Calculated properties

formula  space group  case  method  remark  result  lab value
AgCd2GaSe4  Cm  (010) surface, 10.4 Å film  HSE03  -  computed energy gap 1.69 eV  bulk AgCd2GaSe4 (phase not stated): band gap 1.74 eV (77 K, approximate value)
triclinic PbBiAsO5  P-1  -  DFT-r2SCAN  -  mean atomic volume 16.2 Å³ per atom  -
trigonal Ta2MoSe4Te2  P3m1  neutral Ta vacancy (site 1 of 2), 36-atom supercell  v2-sregTM  doubtful: the cells may differ in a second way, such as a distortion that only some of them made, so their differences needn't come from the stated change  density of electronic states g(E) within roughly 0.4 eV on either side of the Fermi level 0.552 states/eV per atom  -
α-Ta  -  -  DFT (LDA)  -  density of electronic states g(E) within roughly 0.4 eV on either side of the Fermi level 1.378 states/eV per atom  -